Formula  Space group  Case  Functional  Result
Mo₃Ir  Pm3̄n  +1% uniaxial strain parallel to [111]  hybrid DFT (HSE06)  electronic density of states near the Fermi level (within about 0.2 eV) 0.820 states/eV per atom; strain energy 1.196 meV atom⁻¹; uniaxial stress (+ tensile, − compressive) 2.489 GPa
Ta₃W  Immm  -  r2SCAN+D3(BJ)-ATM  electronic density of states near the Fermi level (within about 0.2 eV) 0.876 states/eV per atom; mean Fermi velocity ⟨v_F⟩ 5.229 10⁵ m/s
Os₃As₂  P3̄m1  strained +1.5% in shear between [0001] and [112̄0]  hybrid DFT (HSE06)  electronic density of states near the Fermi level (within about 0.2 eV) 0.464 states/eV per atom; strain energy 1.039 meV atom⁻¹; shear stress component 1.666 GPa
CaTaGe  P4/nmm  -  DFT (r2SCAN)  electronic density of states near the Fermi level (within about 0.2 eV) 0.472 states/eV per atom; isotropically averaged Drude plasma energy 3.398 eV; in-plane Drude plasma frequency 4.024 eV; intraband plasma frequency ω_p (E ∥ c) 1.503 eV; direction-averaged ρλ 21.74 10⁻¹⁶ Ω m²; resistivity–mean free path product in the basal plane 16.72 10⁻¹⁶ Ω m²
Ti₃Cu₄Ge₂  P6̄2m  -  DFT (LDA)  electronic density of states near the Fermi level (within about 0.2 eV) 0.480 states/eV per atom
Ir₃InAl₂  P4/mmm  -  LDA (VWN)  electronic density of states near the Fermi level (within about 0.2 eV) 0.289 states/eV per atom
TaWRu₄Ag₂  C2/m  at the lattice parameters of TaWRu₄Ir₂  DFT (r2SCAN)  electronic density of states near the Fermi level (within about 0.2 eV) 0.687 states/eV per atom
CuInSn  F4̄3m  -  HSE12  electronic density of states near the Fermi level (within about 0.2 eV) 0.301 states/eV per atom; mean Fermi velocity ⟨v_F⟩ 13.55 10⁵ m/s